DFT results

| Crystal | Space group | Case | Theory | Remark | Result |
|---|---|---|---|---|---|
| Si3N4 on Si(001) | - | N atom (bonded to 3 Si at 1.71 to 1.79 Å; 4.9 Å from the defect's centre; 0.2 Å into the amorphous Si3N4 from the interface) at interstitial H (charge -1; 0.8 Å into the Si from the interface) in a stack | r²SCAN ΔSCF on HSE06 geometries | atoms' shifts narrowly missed their lab check; one small model of the interface | N 1s binding energy shift with respect to the same atom without the defect -0.29 eV |
| monoclinic zirconium(IV) oxide | P2₁/c | N_{O}–Ca_{Zr} pair, charge +2, spin 1/2, on the O site with 3 Zr at a mean 2.09 Å, about C1 symmetry, nucleus: O with 4 Zr at 2.11 to 2.29 Å, 2.56 Å from the atom with the most spin | r²SCAN on HSE06 geometries | - | ¹⁷O nuclear quadrupole coupling e²Qq/h -0.90 MHz; N↑ − N↓ in the atom's Voronoi cell 0.018 electrons |
| antipolar orthorhombic (Pbca) Hf0.5Zr0.5O2 with Y on 6.25% of the cation sites and W on 3.12% of the cation sites | - | stress-free, one quasi-random Zr15Hf14Y2WO64 cell | r²SCAN+rVV10 | - | average QTAIM atomic charge of Y 2.25 e; average QTAIM atomic charge of Hf 2.73 e; average QTAIM atomic charge of Zr 2.69 e; average QTAIM atomic charge of W 3.14 e; average QTAIM atomic charge of O -1.35 e |
| SiH₂I₂* dissociation to SiH₂I* and I* on the Co/Si-terminated CoSi(100) surface at a preadsorbed Cl coverage of 8.5 nm⁻² | - | surface cell area 1.17 nm² | RPBE//rev-vdW-DF2 | the saddle has no imaginary mode on a rigid slab; the surface itself rearranges; the layer rearranges into a higher form than its reference, and a lower one may exist; the barrier may be too low, as DFT didn't follow the whole path; it binds differently on the clean surface | ΔETS relative to the clean surface (gas-phase reference for both) 5.12 eV |